Formula & Space group & Case & Theory & Remark & Static dielectric constant ε$_0$ & lab value \\
\hline
CdS & P42/mnm & - & GAM & - & 9.7 & CdS (P63mc): static permittivity = 9.53 (single crystal, SAW substrate) \\
Li$_3$PTeSe$_3$ & Cm & under biaxial strain of +1.5% in the (100) plane, other dimensions fixed & DFT (PBEsol) & - & 10.6 & - \\
M'-yttrium tantalate & P2/c & (010)-plane biaxial strain: -0.5% & DFT (r2SCAN) & - & 15.6 & - \\
SnHfO3 & R3m & started as R3m & DFT-LDA & - & 24.3 & - \\
CsKTiF6 & P312 & on the lattice of CsKZrF6 & DFT (PBEsol) & - & 7.8 & - \\
BaSrPdPtH$_8$ & Cm & - & DFT (r2SCAN) & - & 11.4 & - \\
Ca$_3$HgF$_8$ & Pm$\bar{3}$m & - & DFT (PBEsol) & - & 8.9 & - \\
15R-ZnS & R3m & -1.5% uniaxial strain along [1-100] & DFT (PBEsol) & - & 8.8 & unstrained ZnS (β, F-43m): static permittivity = 8.3 \\
GeHfO$_3$ & P2$_1$/m & - & DFT (PBEsol) & - & 24.5 & - \\
Na2LiRhH6 & Fm-3m & - & DFT (r2SCAN) & - & 10.3 & - \\
BaSr3Mg2As4 & Cm & +1.5% uniaxial strain along [001] & DFT (PBEsol) & doubtful & 16.3 & - \\
Pb3S2Br2 & C2/m & - & DFT (r2SCAN) & - & 45.7 & - \\
GaAlAs$_2$ & Pmm2 & at the lattice parameters of GaAlP$_2$ & DFT (r2SCAN) & - & 10.6 & - \\
MgZrIrIn & F$\bar{4}$3m & -3% [110] uniaxial strain & DFT (r2SCAN) & - & 35.0 & - \\
RbCN & Pmmn & - & DFT (PBEsol) & - & 4.9 & - \\
Be$_2$Mg$_2$STe$_3$ & Pmm2 & - & BLYP+D4 & - & 9.8 & - \\
LiBiTe$_2$ & R$\bar{3}$m & - & DFT (PBEsol) & doubtful & 70.1 & - \\
Li6OTe2 & P-3m1 & - & PBEsol+D4 & - & 15.6 & - \\
Sr$_3$Ca$_5$N$_4$F$_4$ & Cm & - & DFT (r2SCAN) & - & 19.0 & - \\
hafnium diselenide (HfSe$_2$) & P2$_1$/c & - & DFT (r2SCAN) & doubtful & 22.1 & HfSe2 (P-3m1): static permittivity = 38.2 (in the basal plane, infrared reflectivity) \\
KNa$_2$ZnH$_5$ & Immm & (001)-plane biaxial strain: -1% & r2SCAN+D3(BJ)-ATM & - & 12.4 & - \\
Ga4AlBN6 & R3 & +2% uniaxial strain along [0001] & DFT (PBEsol) & - & 10.6 & - \\
weberite-type La$_3$TaO$_7$ & - & -2% [010] uniaxial strain & DFT (r2SCAN) & - & 48.4 & - \\
RbBiSTe & R3m & - & DFT (PBEsol) & - & 31.4 & - \\